First-principles data

Calculations on Ba6PdP2 (C2/m) with r2SCAN+rVV10 yield an elastic shear modulus of 6.2 GPa, a Young's modulus of elasticity of 16.2 GPa, a Poisson coefficient of 0.30, a crystallographic density Dx of 3.85 g/cc, a bulk modulus (K) of 13.0 GPa and a Ranganathan–Ostoja-Starzewski anisotropy index of 2.1. Calculations on Au4 Ba2 Ge3 Sb1 (#115) with r²SCAN yield a CIELAB lightness L* of 74, an a* coordinate in CIELAB color space of 0.00, a color parameter b* of -2 and a colour coordinate C* (CIELAB) of 2. Calculations on Mn1 Pt15 Zn4 (#123) with r²SCAN yield a minimum Pt–Zn interatomic distance of 2.74 angstrom, a minimum Pt–Pt interatomic distance of 2.75 angstrom and a minimum Mn–Pt interatomic distance of 2.76 angstrom. Calculations on K3 Si1 Te3 (#12) with r2SCAN+rVV10 yield a Vzz at the Si nucleus of -2.34 ×10²¹ V/m² and an asymmetry parameter η of the Si EFG tensor of 0.03. Calculations on BaPt (P63/mmc) with r²SCAN yield a bulk modulus B of 55 GPa. Calculations on Ir1 La1 Sn2 (#63) with r²SCAN yield a Vzz at the La nucleus of 7.82 ×10²¹ V/m², an asymmetry parameter η of the La EFG tensor of 0.21, a modulus of the lanthanum nuclear quadrupole coupling e²Qq/h of 38.9 MHz and a highest La NQR frequency of 8.31 MHz. Calculations on Ir1 Rh1 Ta1 V1 (#119) with r²SCAN yield a real part of the dielectric constant at a wavelength of 633 nm of 7.0 and an imaginary part of the dielectric constant at a wavelength of 633 nm of 28. Calculations on Ra2AlCmO5 (P21/m) with r2SCAN shifted to the HSE06 gap yield a n (λ = 589 nm, E at 53° to a) of 1.94, a b-axis refractive index at 589 nm of 1.96 and a RI at 589 nm (25° from the c axis) of 1.98.